Computed values

GeSi5C5Sn in Pm | PET-MAD-S 1.6 (machine-learned potential) | lowest optical-branch frequency at the BZ center (negative for an imaginary mode) 83.90 cm⁻¹
ordered Ga$_{0.5}$Al$_{1.5}$O$_3$ in R$\bar{3}$, -2% biaxial strain in the (0001) plane | DFT-PBEsol | lowest optical-branch frequency at the BZ center (negative for an imaginary mode) 216.0 cm⁻¹ | mean high-frequency relative permittivity 3.329 | long-wavelength index of refraction (isotropic average) 1.825 | refractive index difference n$_e$ − n$_o$ 0.038
B$_6$AlSb$_7$ in Cm | PET-OMat-S (machine-learned potential) | lowest optical-branch frequency at the BZ center (negative for an imaginary mode) 59.47 cm⁻¹
Pb4S3Se in R-3m, -1.6% uniaxial strain along [0001] | DFT-PBE | lowest optical-branch frequency at the BZ center (negative for an imaginary mode) 29.72 cm⁻¹